First-principles data

When TiNbAu intermetallic (P21/m) is calculated with r²SCAN, the Ti-site Vzz is -1.61 ×10²¹ V/m², the EFG asymmetry parameter η at the Ti site is 0.05, the unsigned quadrupole coupling constant (QCC) of Ti is 9.59 MHz, the highest-frequency Ti NQR line is 2.05 MHz, the Nb-site Vzz is -7.40 ×10²¹ V/m² and the EFG asymmetry parameter η at the Nb site is 0.24. When CdHfSiO5 (C2/c) is calculated with r²SCAN, the electronic band gap at the r2SCAN level without SOC is 3.56 eV. When Zr2Cu2Sn (P4/mbm) is calculated with r²SCAN, the worst-axis ρ0λ is 39.7 ×10⁻¹⁶ Ω m². When Sc3NiAl5 intermetallic (P-62m) is calculated with r²SCAN, the intensity reflection coefficient at 450 nm is 47 %, the intensity reflection coefficient at 550 nm is 54 %, the intensity reflection coefficient at 633 nm is 57 % and the intensity reflection coefficient at 650 nm is 57 %. When Sc4AlC2S (P-6m2) is calculated with r²SCAN, the density of states at the Fermi level is 0.30 per eV per atom. We ran r²SCAN+rVV10 on Cs2AsH (Cmcm) and found that its electron DOS mass mde is 0.34 m0, its electron effective density of states (Nc) at 300 K is 4.9e+18 cm⁻³, its E_CB2 − E_CB1 is 0.47 eV, its hole effective mass is 2.3 m0, its hole DOS effective mass is 4.7 m0 and its effective density of states for holes at T = 300 K is 2.6e+20 cm⁻³. When the lanthanum yttrium tin nitride La2YSnN (P4/mmm) is calculated with r²SCAN+rVV10, the La-site Vzz is -24.9 ×10²¹ V/m², the EFG asymmetry parameter η at the La site is 0.01, the unsigned quadrupole coupling constant (QCC) of La is 124 MHz, the highest-frequency La NQR line is 26.6 MHz, the Y-site Vzz is -20.5 ×10²¹ V/m² and the EFG asymmetry parameter η at the Y site is 0.00. We ran r²SCAN+rVV10 on the cesium rubidium chloride CsRb5Cl6 (C2/m) and found that its electron DOS mass mde is 0.43 m0, its electron effective density of states (Nc) at 300 K is 7e+18 cm⁻³, its E_CB2 − E_CB1 is 1.54 eV, its hole effective mass is 6.5 m0, its hole DOS effective mass is 13 m0 and its effective density of states for holes at T = 300 K is 1.1e+21 cm⁻³. When Sc2SbTe (R-3m) is calculated with r²SCAN+rVV10, the ratio of absorption cross-section to particle volume for a small sphere suspended in water at wavelengths of 400 to 700 nm is 13 μm²/μm³ and the ratio of absorption cross-section to particle volume for a small sphere suspended in water at wavelengths of 700 to 1350 nm is 11 μm²/μm³. We ran HSE on the copper palladium oxide Cu2PdO4 (P-1) and found that its calculated Eg (direct) is 1.56 eV. We ran r²SCAN+U on NiMn2O4 (Fdd2) and found that its unsigned quadrupole coupling constant (QCC) of Mn is 9.57 MHz and its highest-frequency Mn NQR line is 2.55 MHz. We ran r²SCAN on the yttrium bismuth oxide Y2Bi2O7 (P21) and found that its atomic volume is 14.4 Å³/atom.